First-principles data

Calculations on a Cl monovacancy in Cl4 S1 Sc4 Se3 (Cmm2) with the study of a defect in HSE06 (with r2SCAN+rVV10's lattice and size correction) yield a donor level below the CBM (HSE06) of 0.09 eV and a depth of the deepest anion vacancy level from the nearest band edge (HSE06) of 0.09 eV.
With r2SCAN+rVV10, we obtain for the (100) surface of As1 K1 Mg1 (P4/nmm) (remark: about 0.4 eV less on a face of like energy) a depth of the valence band maximum below the vacuum level in semilocal DFT of 3.80 eV and a semi-local DFT electron affinity (EA) of 1.73 eV.
Calculations on HfTiO4 (P21/c) with r²SCAN yield a magnetic moment per atom of 0.00 Bohr magnetons per atom.
Calculations on the (010) surface of NbTe2I2 (C2/m) with r2SCAN+rVV10 yield a surface formation energy of 0.23 J/m2.